Task: estimate the hybrid DFT (HSE06) result for Pd6Sc2B [Fm-3m, No. 225].
Answer: density of states within about 0.2 eV of the Fermi energy 0.519 states/eV per atom

Q: What does BEEF-vdW give for NbCo8 [I4/mmm] (on the lattice of NbRu8)?
A: The density of states within about 0.2 eV of the Fermi energy is 1.388 states/eV per atom, the degree of spin polarisation around EF is -72.68 % and the largest on-site spin moment is 1.615 μ_B.

Q: What does BLYP give for Al2Cu2PtRu [Fmm2, No. 42]?
A: The density of states within about 0.2 eV of the Fermi energy is 0.530 states/eV per atom.

Task: estimate the DFT-PBEsol result for Cd2ZnFe3 [P4/mmm, No. 123].
Answer: density of states within about 0.2 eV of the Fermi energy 0.563 states/eV per atom, degree of spin polarisation around EF -46.64 %, largest on-site spin moment 2.535 μ_B, magnetocrystalline anisotropy energy (positive for an easy axis) 0.043 meV per atom, Ku 0.485 MJ/m³ and orbital contribution to the magnetic moment of the most magnetic element 0.071 μ_B

Q: What does DFT (r2SCAN) give for Zn2Pt2Sm [P4/mmm, No. 123] (+1.6% biaxial strain in the (110) plane, other dimensions held)?
A: The density of states within about 0.2 eV of the Fermi energy is 0.882 states/eV per atom, the degree of spin polarisation around EF is 60.46 % and the average of the two in-plane principal stresses (tension taken as positive) is 3.960 GPa.

Q: What does DFT (r2SCAN) give for AgNiCo3Nb [R3m, No. 160] (at 4 GPa)?
A: The density of states within about 0.2 eV of the Fermi energy is 0.789 states/eV per atom, the degree of spin polarisation around EF is -31.91 % and the largest on-site spin moment is 1.618 μ_B.

Task: estimate the DFT (LDA) result for Al5CuIrTi [P3m1, No. 156] (+2% biaxial strain in the (0001) plane).
Answer: density of states within about 0.2 eV of the Fermi energy 0.525 states/eV per atom

Task: estimate the DFT (r2SCAN) result for ZnMn2C [R-3m, No. 166].
Answer: density of states within about 0.2 eV of the Fermi energy 0.461 states/eV per atom, average electron speed at the Fermi level 3.428 10⁵ m/s, degree of spin polarisation around EF -38.24 % and largest on-site spin moment 2.748 μ_B

Q: What does r²SCAN+rVV10 give for TaHf2ZrSi4 [Pmmm, No. 47]?
A: The density of states within about 0.2 eV of the Fermi energy is 0.455 states/eV per atom.

Q: What does rev-vdW-DF2 give for Sn2WS6 [C2/m, No. 12]?
A: The density of states within about 0.2 eV of the Fermi energy is 0.527 states/eV per atom.

Task: estimate the optPBE-vdW result for PdIr4Ta5 [P4/mmm, No. 123].
Answer: density of states within about 0.2 eV of the Fermi energy 0.761 states/eV per atom

Q: What does DFT-PBEsol give for Cu3Ni7 [C2/m, No. 12]?
A: The density of states within about 0.2 eV of the Fermi energy is 1.213 states/eV per atom, the degree of spin polarisation around EF is -58.83 % and the largest on-site spin moment is 0.463 μ_B.